Computed values

According to SCAN, SrGa2 (strontium digallide) (P6/mmm, no. 191) (uniaxial strain ∥ [1-100]: -4.5%) has an electronic DOS in a window of about ±0.2 eV centered on the Fermi energy of 0.387 states/eV per atom, an average electron speed at the Fermi level of 6.245 10⁵ m/s and an applied uniaxial stress (σ > 0 for tension) of -5.739 GPa.
According to optB86b-vdW, TiNiSi (P-62m) (remark: doubtful) has an electronic DOS in a window of about ±0.2 eV centered on the Fermi energy of 0.421 states/eV per atom.
According to GGA-PBEsol, Mn2FeCo (Immm, no. 71) (ε_biax = +1.6% in the (001) plane) (remark: doubtful) has an electronic DOS in a window of about ±0.2 eV centered on the Fermi energy of 1.340 states/eV per atom, an average electron speed at the Fermi level of 2.302 10⁵ m/s, a largest atomic spin magnetic moment of 2.126 μB and a strain energy per atom of 6.842 meV atom⁻¹.
At the GGA-PBEsol level, MoNbSe4 (P-6m2, no. 187) (P = 4 GPa) shows an electronic DOS in a window of about ±0.2 eV centered on the Fermi energy of 0.433 states/eV per atom.
At the GGA-PBEsol level, CuCd (Pm-3m, no. 221) shows an electronic DOS in a window of about ±0.2 eV centered on the Fermi energy of 0.255 states/eV per atom.
At the optB88-vdW level, HfNbCr2Mo4 (P4/mmm, no. 123) (uniaxial strain ∥ [001]: +2%) (remark: doubtful: the average over energy may be far from the value at the Fermi level itself, and can even change the other way) shows an electronic DOS in a window of about ±0.2 eV centered on the Fermi energy of 0.750 states/eV per atom.
According to LDA, Hf2ZrTiN4 (Cm, no. 8) (ε_biax = -3% in the (001) plane) has an electronic DOS in a window of about ±0.2 eV centered on the Fermi energy of 0.316 states/eV per atom, a strain energy per atom of 38.68 meV atom⁻¹ and a ⟨σ∥⟩ (tension positive) of -19.78 GPa.
According to AM05, Co4GeSi (P-6m2) has an electronic DOS in a window of about ±0.2 eV centered on the Fermi energy of 1.067 states/eV per atom.
At the GGA-PBE level, CuZr (Cm, no. 8) (ε_biax = -1.2% in the (100) plane) shows an electronic DOS in a window of about ±0.2 eV centered on the Fermi energy of 0.980 states/eV per atom.
According to GGA-PBEsol, FeCoPt (Imm2, no. 44) (uniaxial strain ∥ [010]: +2%) has an electronic DOS in a window of about ±0.2 eV centered on the Fermi energy of 1.127 states/eV per atom, an average electron speed at the Fermi level of 2.774 10⁵ m/s, a spin polarisation in the vicinity of the Fermi level of -64.04 %, a largest atomic spin magnetic moment of 2.700 μB, a strain energy per atom of 1.821 meV atom⁻¹ and an applied uniaxial stress (σ > 0 for tension) of 2.461 GPa.
At the PBE+D3(BJ) level, In3SbSe3Te3 (Pm, no. 6) shows an electronic DOS in a window of about ±0.2 eV centered on the Fermi energy of 0.181 states/eV per atom.
At the GGA-PBEsol level, FeCo2 (P-6m2, no. 187) (P = 8 GPa) (remark: doubtful) shows an electronic DOS in a window of about ±0.2 eV centered on the Fermi energy of 1.307 states/eV per atom and a spin polarisation in the vicinity of the Fermi level of -6.88 %.
At the GGA-PBE level, D022 NbPd3 (I4/mmm, no. 139) (ε_biax = +2.4% in the (100) plane, all other strains zero) shows an electronic DOS in a window of about ±0.2 eV centered on the Fermi energy of 0.511 states/eV per atom, an average electron speed at the Fermi level of 4.324 10⁵ m/s, a strain energy per atom of 22.66 meV atom⁻¹ and a ⟨σ∥⟩ (tension positive) of 8.984 GPa.
At the GGA-PBE level, Au2SiPSb (Amm2) shows an electronic DOS in a window of about ±0.2 eV centered on the Fermi energy of 0.391 states/eV per atom.
At the PBEsol+SOC level, LaGa2 (P6/mmm, no. 191) (using the LaCu2 cell parameters) shows an electronic DOS in a window of about ±0.2 eV centered on the Fermi energy of 0.575 states/eV per atom and an average electron speed at the Fermi level of 4.464 10⁵ m/s.
According to GGA-PBE, FeNiP (Pm) (+2% biaxial strain in the (010) plane) has an electronic DOS in a window of about ±0.2 eV centered on the Fermi energy of 0.448 states/eV per atom, a spin polarisation in the vicinity of the Fermi level of -54.85 %, a largest atomic spin magnetic moment of 2.056 μB and a ⟨σ∥⟩ (tension positive) of 5.434 GPa.
At the PW91 level, Ba2AuSbTe4 (Pmmm) (remark: doubtful) shows an electronic DOS in a window of about ±0.2 eV centered on the Fermi energy of 0.273 states/eV per atom.
At the GGA-PBE level, Ta3Ru3P2 (Pm, no. 6) shows an electronic DOS in a window of about ±0.2 eV centered on the Fermi energy of 0.411 states/eV per atom.
At the r²SCAN level, Fe2CoPd (P4/mmm, no. 123) shows an electronic DOS in a window of about ±0.2 eV centered on the Fermi energy of 0.376 states/eV per atom, an average electron speed at the Fermi level of 5.304 10⁵ m/s, a spin polarisation in the vicinity of the Fermi level of -41.64 % and a largest atomic spin magnetic moment of 3.283 μB.
At the GGA-PBEsol level, VMoZn6 (P4/mmm, no. 123) (ε_biax = +2.4% in the (100) plane) shows an electronic DOS in a window of about ±0.2 eV centered on the Fermi energy of 0.323 states/eV per atom, a strain energy per atom of 8.925 meV atom⁻¹ and a ⟨σ∥⟩ (tension positive) of 4.941 GPa.
According to revPBE, LiTiSe2 (P-3m1) (on the lattice of LiTiS2) has an electronic DOS in a window of about ±0.2 eV centered on the Fermi energy of 0.436 states/eV per atom and an average electron speed at the Fermi level of 4.459 10⁵ m/s.
At the GGA-PBEsol level, FeNiTe2 (P-3m1, no. 164) shows an electronic DOS in a window of about ±0.2 eV centered on the Fermi energy of 0.950 states/eV per atom and an average electron speed at the Fermi level of 3.024 10⁵ m/s.
According to LDA, Pt (Fm-3m) has an electronic DOS in a window of about ±0.2 eV centered on the Fermi energy of 1.870 states/eV per atom and an average electron speed at the Fermi level of 4.154 10⁵ m/s.
At the AM05 level, Ni3Pd3InSn (Pmm2) shows an electronic DOS in a window of about ±0.2 eV centered on the Fermi energy of 1.187 states/eV per atom, a spin polarisation in the vicinity of the Fermi level of -45.79 % and a largest atomic spin magnetic moment of 0.696 μB.